Task: estimate the DFT (PBEsol) result for NiCu₅ (C2/m, No. 12).
Answer: V/N 11.2 A^3/atom